We ran r2SCAN on Ta2WRe (Fm-3m, cubic) and found that its net magnetic moment is 0.00 μB/atom.

We ran r2SCAN+D4 on 2H-WTe2 (P63/mmc, hexagonal) and found that its bulk modulus is 38 GPa.

When BiRhSe (P213, cubic) (temperature: 600, carriers: electrons, doping: 19) is calculated with r2SCAN, the share of polar phonons in the pure crystal's scattering of electrons at 600 K is 85 %, the rate at which polar phonons scatter electrons in the pure crystal at 600 K is 27.5 per ps, the conductivity with 10¹⁹ electrons per cm³ at 600 K by AMSET is 162 S/cm, the electrons' deformation potential is 3.2 eV and the electronic permittivity, as AMSET was given it is 26.8.

When chalcopyrite CuBTe2 (carriers: holes) is calculated with a model fitted to full electron-phonon transport (PBEsol, on bands fitted to HSE06's, with spin-orbit coupling), the best power factor with holes, as a mean over directions, by a model fitted to full matrix elements is 59 μW/(cm K²).

When Ti2Mo2C3 (C2/m, monoclinic) is calculated with r2SCAN, the theoretical band gap is 0.00 eV.

When SbSe2 (P-3m1) is calculated with r2SCAN+rVV10, the formation energy is -0.18 eV/atom.

We ran r2SCAN on Sc4O3N (I4/mmm) (no spin) and found that its volume is 11.1 Å³/atom.

When Na2HgGeS4 (Pmn21, orthorhombic) is calculated with HSE06, the theoretical least direct gap is 2.48 eV.

When Zn7(CN2)6(OH)F (Imm2) is calculated with r2SCAN+rVV10, the volume is 12.8 Å³/atom.

We ran r2SCAN+U on Ni5Mn3O12 (R-3, rhombohedral) and found that its largest atomic moment is 2.55 μB, its magnetisation is 0.06 T and its lead of parallel spins over the best other order is -43 meV per magnetic atom.

When AcBeSi(10-13) (P63/mmc, hexagonal) is calculated with r2SCAN, the surface energy is 1.22 J/m2.

We ran strained cells' stresses (r2SCAN) on ZnSb2 (P21/c, monoclinic) (temperature: 600, bands: hse06, carriers: electrons, doping: 19) and found that its longitudinal modulus, as AMSET was given it is 77 GPa.

When Hf4Al4C7 (P-3m1) is calculated with r2SCAN, the shear modulus is 158 GPa and the Young's modulus is 379 GPa.

When YRh4Cd (F-43m, cubic) (spin-orbit: if heavy) is calculated with isotropic Eliashberg theory in r2SCAN, the superconducting temperature by isotropic Eliashberg theory is 3.3 K.

We ran r2SCAN+rVV10 with independent particles and HSE06's gap, at long wavelengths on Ga5As5H5IBr4 (Pmn21, orthorhombic) and found that its long-wave birefringence by independent particles is 0.181 and its long-wave refractive index by independent particles is 2.30.

When MgTe (P63/mmc, hexagonal) (element: Te) is calculated with r2SCAN+rVV10, harmonic, the root-mean-square displacement of Te along one axis at 298 K by r2SCAN with dispersion forces is 0.099 Å.